Calculated properties

Si: the Si(001) surface with 1 Cl and 2 H added, structure eaa5bb was studied in PBEsol, where its E − E_start equals -1.13 eV.
Within r²SCAN, SiC: 4H-SiC with 2 C added and 1 Si removed, structure cca0ca is found to have an E − E_start of -4.04 eV.
SiO2: α-quartz with 1 Al and 1 H added, and 2 O and 1 Si removed, in charge state +2, structure 9ba693 was studied in PBEsol, where its E − E_start equals -2.12 eV.
Within PBEsol, Al2O3: α-Al2O3 with 2 N added and 1 O removed, in charge state −2, structure b51ce0 is found to have an E − E_start of 0.03 eV.
Ge: germanium with 2 N and 1 Si added, in charge state +2, structure f9b26f was studied in PBEsol, where its E − E_start equals -0.98 eV.
HfO2: polar orthorhombic HfO2 with 1 La, 1 O, 1 Y and 2 H added, and 2 Hf removed, in charge state −2, structure 0e8b1a was studied in PBEsol, where its E − E_start equals -0.31 eV.
InP: InP with 3 P removed, in charge state +1, structure 301f6f was studied in PBEsol, where its E − E_start equals -0.28 eV.
MoSe2: monolayer MoSe2 with 1 C, 1 O and 1 H added, and 1 Se removed, structure 67d259 was studied in PBEsol, where its E − E_start equals 0.84 eV.